Crystal, Case, Method, Remark, Shortest non-bonded adsorbate H to surface Cl distance [angstrom], Largest Zr-N bond length change upon adsorption [angstrom]
"Zr(NMe2)4 adsorbed on Si(111), with one Cl on each top Si atom", "non-dissociative adsorption, θ = 0.87 nm⁻²", r2SCAN+rVV10, "the gap nearly closes, so it's sensitive to the cell and method", 2.84, 0.017